Computed values

surface reaction NH$_{3}$_ads → NH$_{2}$_ads + H_ads on Ru(0001) with 9.8 × 10¹⁴ cm⁻² of preadsorbed CO, supercell area of 1.02 nm² / r2SCAN+rVV10//rev-vdW-DF2 (remark: the same calculation in rev-vdW-DF2 missed its lab check on clean surfaces' barriers) / activation energy from the adsorbed reactant 1.79 eV / reverse activation energy relative to the separately adsorbed products 1.33 eV / coverage-induced shift of the transition-state energy from its clean-surface value, both relative to the gas phase 0.02 eV
clean m-HfO$_{2}$(001), surface Hf atom (bonded to 6 O, and to Cl of the adsorbate; 1.1 Å below the adsorbate-free surface's top heavy atom) beside intact adsorbed HfCl4, adsorbed at an areal density of 0.95/nm² / HSE06 ΔSCF on r2SCAN+rVV10 geometries (remark: its lab check passed, but had no case like this; the surface is metastable, as it has a lower form; partly dissociated, with a bond stretched by over 18%; a bond of the surface opens; less sure for a transition metal in a compound) / hafnium 4f7/2 core-electron binding energy shift (ΔCEBE) from the same level in the substrate 0.16 eV
the reactant complex of the gas-phase reaction Mo(cyclo[CH2CHCHCHCHCHCH])(CO)2 + Si(OH)(OSiH3)3 → MoH(OSi(OSiH3)3)(cyclo[CH2CHCHCHCHCHCH])(CO)2, singlet; second reactant: a molecular model of a lone silanol; surface modeled: silica / PBE0-D3(BJ)//ωB97X-D3(BJ) (remark: not checked against measurements) / H$_{rel}$ (298 K, separated reactants as zero) -137.9 kJ/mol
tetragonal perovskite BaTiO$_{3}$, phosphorus in an interstitial position / HSE06 (remark: the perfect host is probably unstable at 0 K; a lower state may be missing; not converged with the cell's size; a charge may not be stable; the host's gap is unsure; this method missed its lab check) / (+2/-1) transition level above the valence band 3.34 eV / (+2/-1) transition level below the conduction band 0.00 eV
cleavage of Si$_{2}$Cl$_{6}$* into SiCl$_{2}$SiCl$_{3}$* and Cl* on NiSi(111) with Ni/Si termination and 5.2 preadsorbed Cl per nm², supercell area of 1.16 nm² / optB88-vdW//rev-vdW-DF2 (remark: the same calculation in rev-vdW-DF2 missed its lab check on clean surfaces' barriers; the barrier may be too high, as the path starts above the reactants' lowest state; the layer rearranges into a higher form than its reference, and a lower one may exist; the search may have missed a lower arrangement of the layer) / activation energy from the adsorbed reactant 1.58 eV / transition-state energy referenced to the vapour-phase reactant 0.91 eV / coverage-induced shift of the transition-state energy from its clean-surface value, both relative to the gas phase 1.17 eV
β-Ga2O3 in C2/m, N on O's site next to Zn on Ga's site, charge +2, spin 1, on the Ga site with 4 O at a mean 1.84 Å and the O site with 3 Ga at a mean 1.91 Å, about C1 symmetry / PBEsol on HSE06 geometries (remark: such values missed their lab check; the ground state is unsure; not corrected for spin contamination; values under 150 MHz may be the supercell's) / axial ZFS D$_{SS}$ from the spin-spin interaction alone 29446 MHz / magnitude of the zero-field splitting parameter E (spin-spin contribution only) 149 MHz
substitution equilibrium [Cr(H$_{2}$O)$_{6}$]³⁺ + Br⁻ ⇄ [CrBr(H$_{2}$O)$_{5}$]²⁺ + H$_{2}$O in aqueous medium / LC-ωPBE-D3(BJ)/SMD//B3LYP-D4 with no outer waters (remark: the same calculation in ωB97M-V/SMD missed its lab check; the method's mean absolute error on like measurements is 10.4 log units) / log10 of the complex formation constant at 25 °C 8.9
[TiO(C$_{6}$H$_{5}$NO$_{2}$)(H$_{2}$O)$_{4}$]²⁺(aq), distorted octahedral, singlet, ligand bound by 1 carboxyl O, protonated at ring N; ligand, in any protonation state: picolinate / B3LYP-D4/C-PCM with no outer waters / Ti–O(carboxyl) distance 1.992 angstrom / Ti–oxo bond length 1.621 angstrom / length of the shortest Ti–OH₂ bond 2.074 angstrom / d$_{max}$(Ti–OH2) 2.448 angstrom
interstitial H near the amorphous SiO$_{2}$/β-Ga$_{2}$O$_{3}$(010) interface, on the a-SiO$_{2}$ side, 1.6 Å from interface 2, bonds: 1 O at charge +1, 1 Ga at charge -1 / TASK (remark: one site in one model; its depth differs with its charge; the same calculation in HSE06 missed its lab check) / defect transition energy (+1/-1) measured upward from the top of the β-Ga$_{2}$O$_{3}$ valence band 3.05 eV
clean Co(0001), surface Co atom (bonded to 9 Co, and to Ge of the adsorbate; level with the adsorbate-free surface's top heavy atom) beside the adsorbed product of the step GeH4 → GeH3* + H*, adsorbed at an areal density of 1.19/nm² / RPBE ΔSCF on r2SCAN+rVV10 geometries (remark: its lab check passed, but had no case like this; its calibration, in a metal, may not carry over; the product may have lower forms; about the mean of a spin-split line) / Co 2p3/2 core-level binding energy relative to E$_{F}$ (calibrated against one experimental peak) 778.13 eV
surface obtained by adsorbing 7.7 HBr per nm² on bare a-InGaZnO$_{4}$, 1.16 nm² supercell / r2SCAN+rVV10 (remark: a rebuilt layer, which a real surface needn't reach; from a provisional projection; one patch of a glass that a learned potential made) / mean O–Zn back-bond ICOHP on the unmodified surface (bonds that stay intact, surface O later lifted and bonded to 2 added H) -2.52 eV / mean ICOHP of unbroken O–Zn backbonds after surface modification (lifted surface O bound to 2 added H) -1.56 eV
shorted FeCAP made of (001)-oriented Pca21 Hf$_{0.5}$Zr$_{0.5}$O$_{2}$ and (100)-oriented, oxygen-terminated RuO$_{2}$ electrodes, 8 cation planes thick, ordered alloy, rutile RuO2 strained to fit the film, abrupt single-domain model, polarization counted from cubic fluorite, with 1/2 O removed and 1/2 F added for each outermost cation at its top interface, at the top electrode / RPBE on r2SCAN+rVV10 geometries (remark: the same calculation in r2SCAN+rVV10 missed its lab check; an electrode reconstructed; sensitive to spin; includes any change in the interface's bonding) / switching-induced shift of the electron injection barrier (P away from minus toward the electrode) 0.85 eV